First-principles data

r²SCAN run on Y3InN3 [P4/mmm], spin-orbit: if heavy finished: ω_log (r2SCAN, with any SOC correction) = 14.4 meV, clean-limit London penetration depth (r2SCAN, with any spin-orbit correction) = 92 nm, ξ0 (clean limit, r2SCAN + any SOC correction) = 142 nm, relative spread of the superconducting gap over the Fermi surface (r2SCAN, with any SOC correction) = 86 %, λ⟨ω²⟩ (r2SCAN, with any SOC correction) = 432 meV²
r²SCAN run on Mo4TcSi3 (molybdenum technetium silicide) [I4/mcm], spin-orbit: if heavy finished: ω_log (r2SCAN, with any SOC correction) = 20.5 meV, clean-limit London penetration depth (r2SCAN, with any spin-orbit correction) = 71 nm, ξ0 (clean limit, r2SCAN + any SOC correction) = 41 nm, relative spread of the superconducting gap over the Fermi surface (r2SCAN, with any SOC correction) = 38 %, λ⟨ω²⟩ (r2SCAN, with any SOC correction) = 391 meV²
r²SCAN run on Mo2P5Si2 [R3m], spin-orbit: if heavy finished: ω_log (r2SCAN, with any SOC correction) = 24.8 meV, λ⟨ω²⟩ (r2SCAN, with any SOC correction) = 166 meV²
r²SCAN run on CInNY3 [P63mc], spin-orbit: if heavy finished: ω_log (r2SCAN, with any SOC correction) = 10.6 meV, clean-limit London penetration depth (r2SCAN, with any spin-orbit correction) = 77 nm, ξ0 (clean limit, r2SCAN + any SOC correction) = 1761 nm, λ⟨ω²⟩ (r2SCAN, with any SOC correction) = 158 meV²
r²SCAN run on Zr2Nb2Zn [I4/mmm], spin-orbit: if heavy finished: ω_log (r2SCAN, with any SOC correction) = 14.8 meV, clean-limit London penetration depth (r2SCAN, with any spin-orbit correction) = 58 nm, ξ0 (clean limit, r2SCAN + any SOC correction) = 25 nm, relative spread of the superconducting gap over the Fermi surface (r2SCAN, with any SOC correction) = 38 %, λ⟨ω²⟩ (r2SCAN, with any SOC correction) = 282 meV², depairing critical current density in the clean limit = 120 MA/cm²
r²SCAN run on In3S4 (indium sulfide) [C2/m], spin-orbit: if heavy finished: ω_log (r2SCAN, with any SOC correction) = 14.7 meV, clean-limit London penetration depth (r2SCAN, with any spin-orbit correction) = 76 nm, ξ0 (clean limit, r2SCAN + any SOC correction) = 213 nm, relative spread of the superconducting gap over the Fermi surface (r2SCAN, with any SOC correction) = 29 %, λ⟨ω²⟩ (r2SCAN, with any SOC correction) = 210 meV²
r²SCAN run on ZrNbCN [P4/mmm], spin-orbit: if heavy finished: ω_log (r2SCAN, with any SOC correction) = 23.9 meV, clean-limit London penetration depth = 38 nm, ξ0 (clean limit, r2SCAN + any SOC correction) = 33 nm, relative spread of the superconducting gap over the Fermi surface (r2SCAN, with any SOC correction) = 38 %, λ⟨ω²⟩ (r2SCAN, with any SOC correction) = 1344 meV²
r²SCAN run on Nb2B2C [R-3m], spin-orbit: if heavy finished: ω_log (r2SCAN, with any SOC correction) = 29.2 meV, clean-limit London penetration depth (r2SCAN, with any spin-orbit correction) = 43 nm, ξ0 (clean limit, r2SCAN + any SOC correction) = 41 nm, relative spread of the superconducting gap over the Fermi surface (r2SCAN, with any SOC correction) = 37 %, λ⟨ω²⟩ (r2SCAN, with any SOC correction) = 1358 meV²